A substitutional Ge dopant (GeSb) in gray antimony (Sb) (1 of 32 replaced) was studied in PBEsol, where its mean density of states in a window of roughly ±0.4 eV centred on E$_F$ equals 0.262 states/eV per atom. A Zr-on-Sr substitution (ZrSr) in SrGa$_2$H$_2$ (#164) (1 of 8 replaced) was studied in PBE, where its mean density of states in a window of roughly ±0.4 eV centred on E$_F$ equals 0.155 states/eV per atom. Within PBE, a Pt-on-Ir substitution (PtIr) (site 1 of 2) in HfTiIr$_2$Si$_4$ (#6) (1 of 8 replaced) is found to have a mean density of states in a window of roughly ±0.4 eV centred on E$_F$ of 0.487 states/eV per atom. A neutral Sb-site vacancy (VSb) in Nb$_3$Sb (#223) (32-site supercell) was studied in r2SCAN, where its mean density of states in a window of roughly ±0.4 eV centred on E$_F$ equals 0.881 states/eV per atom.